Computed values

crystal  case  functional  remark  electronic reaction energy ΔE_r [eV]  Gibbs free energy of reaction at 200 °C and 1 bar partial pressure of each gas [eV]  Gibbs free energy of reaction at 300 °C and 1 bar partial pressure of each gas [eV]  Gibbs free energy of reaction at 400 °C and 1 bar partial pressure of each gas [eV]
reaction Ni(iPr-amd)2(g) + Al(CH3)3(g) → NiAl(s) + HiPr-amd(g) + CH3CHCH2(g) + 5/3 CH3CCH(g) + CH3CN(g) + HCN(g) + 25/6 H2(g)  HiPr-amd: N,N'-diisopropylacetamidine, iPr-amd: N,N'-diisopropylacetamidinate  RPBE//rev-vdW-DF2  this method missed its lab check, putting depositions too far uphill  4.34  -2.15  -3.27  -4.39
reaction Ru(acac)3(g) + 2 Al(CH3)3(g) → RuAl(s) + Al(acac)(CH3)2(g) + 5/2 CHCCCH(g) + 4 CO(g) + 21/2 H2(g)  acac: acetylacetonate  r2SCAN+rVV10//rev-vdW-DF2  this method missed its lab check, putting depositions too far uphill  17.31  5.28  3.28  1.26
the reaction NiCp(NO)(g) + SiCl4(g) + 5 H2(g) → NiSi(s) + CpH(g) + 4 HCl(g) + NH3(g) + H2O(g)  -  rev-vdW-DF2  this method missed its lab check, putting depositions too far uphill  -1.24  -1.15  -1.24  -1.32
reaction Pt(CH3)2(CO)2(g) + 3 O3(g) → Pt(s) + 5/2 CO2(g) + 3 O2(g) + 3/2 CH4(g)  -  rev-vdW-DF2  this method missed its lab check, putting depositions too far uphill  -12.54  -14.10  -14.44  -14.76
reaction CoCp(CO)2(g) + 5 NH3(g) → Co(s) + 5 HCN(g) + 2 CO(g) + 15/2 H2(g)  -  RPBE//rev-vdW-DF2  this method missed its lab check, putting depositions too far uphill  10.99  3.62  2.47  1.30
reaction Ir(CH2CHCHCH2)Cp(g) + 2/3 O2(g) → Ir(s) + CpH(g) + 5/6 CH2CHCHCH2(g) + 2/3 CO2(g)  -  r2SCAN+rVV10//rev-vdW-DF2  this method missed its lab check, putting depositions too far uphill  -3.19  -3.95  -4.10  -4.25
reaction Sc(MeCp)3(g) + SiH3Cl(g) → ScSi(s) + 3 cyclo[C(CH2)CHCHCHCH](g) + 5/2 H2(g) + HCl(g)  -  optB88-vdW//rev-vdW-DF2  this method missed its lab check, putting depositions too far uphill  6.27  2.80  2.19  1.58
reaction 5 TiCpCl3(g) + 7 SiH3CH3(g) → Ti5Si3(s) + 5 CpH(g) + 7/2 C2H4(g) + 4 SiH3Cl(g) + 11 HCl(g)  -  rev-vdW-DF2  this method missed its lab check, putting depositions too far uphill  20.97  13.11  11.62  10.14
the reaction Ru(acac)2(CO)2(g) + 2 SiH4(g) → Ru(s) + 2 SiH3OC(CH3)(CHC(CH3)(O))(g) + CHCOH(g) + 1/2 O2(g)  acac: acetylacetonate  rev-vdW-DF2  this method missed its lab check, putting depositions too far uphill  3.81  3.27  3.14  3.00
deposition reaction W(CH3)6 + 3 H2 → W + 6 CH4 (solid W, all other species gaseous)  -  r2SCAN+rVV10//rev-vdW-DF2  this method missed its lab check, putting depositions too far uphill  -7.50  -8.34  -8.60  -8.84
reaction Rh(EtCp)(chd)(g) + 69/4 O2(g) → Rh(s) + 13 CO2(g) + 17/2 H2O(g)  chd: 1,3-cyclohexadiene  RPBE//rev-vdW-DF2  this method missed its lab check, putting depositions too far uphill  -70.66  -72.20  -72.61  -73.02
reaction Mo((CH3)3CN)2(N(CH3)2)2(g) + 12 O2(g) → Mo(s) + 12 CO2(g) + 15 H2(g) + 2 N2(g)  -  r2SCAN+rVV10//rev-vdW-DF2  this method missed its lab check, putting depositions too far uphill  -39.74  -51.56  -53.46  -55.40
the reaction Ni(CH2CHCH2)2(g) + 4 SiH2I2(g) → NiSi2(s) + 2 SiI4(g) + 2 CH3CHCH2(g) + 3 H2(g)  -  RPBE//rev-vdW-DF2  this method missed its lab check, putting depositions too far uphill  -2.38  -3.16  -3.33  -3.51
reaction Mo((CH3)3CN)2(N(CH3)2)2(g) + 2 SiH3CH3(g) → MoSi2(s) + 2 CH3C(CH2)CH3(g) + 2/3 CH2CCH2(g) + 2 CH3NCH2(g) + 20/3 H2(g) + N2(g)  -  rev-vdW-DF2  this method missed its lab check, putting depositions too far uphill  4.80  -2.25  -3.47  -4.71
reaction 2 Cu(hfac)(vtms)(g) → Cu(s) + Cu(hfac)2(g) + 2 vtms(g)  hfac: hexafluoroacetylacetonate, vtms: vinyltrimethylsilane, SiC5H12  RPBE//rev-vdW-DF2  this method missed its lab check, putting depositions too far uphill  0.76  -0.14  -0.31  -0.48
reaction 11/3 Ni2Al3(s) + Ni(tmeda)Cl2(g) → 25/3 NiAl(s) + 2 AlN(s) + 2 C(s) + 1/3 [AlCl3]2(g) + 4 CH4(g)  tmeda: tetramethylethylenediamine  RPBE//rev-vdW-DF2  this method missed its lab check, putting depositions too far uphill  -9.40  -12.21  -12.70  -13.18